amorphous InGaZnO4 (cooled at 3 K/ps), O atom (bonded to 2 In and 2 Ga; 3.16 Å from the defect) at an O vacancy holding one H (charge -1; as H on metal; the missing O was bonded to 1 In, 1 Ga and 2 Zn; nearest metals Zn at 1.6 Å, Zn at 1.9 Å, Ga at 2.2 Å, In at 2.6 Å and Ga at 3.0 Å)
functional: HSE06 on r2SCAN geometries
remark: such values missed their lab check; a learned potential made the glass; metals trap two of the electrons, and in HSE06 such forms are almost never as stable as charge +1
quadrupole coupling C_Q of ¹⁷O: -2.88 MHz

hydroxylated α-cristobalite SiO2(101) (single silanols, 4.9 OH/nm²), band of the antisymmetric Hf-Cl stretch of Cl bonded to Hf (the higher in wavenumber of 2 such; one mode per cell) at the reacting site after the step Hf-O-H* + HfCl4 → Hf-O-HfCl3* + HCl (earlier: HfCl4 binds at O-H and loses Cl as HCl, then H2O replaces the grafted group's Cl with OH, releasing HCl (three times)), 1.6 nm² cell
functional: GGA-PBEsol
remark: the product may have lower forms
mean length of the stretching bonds: 2.318 Å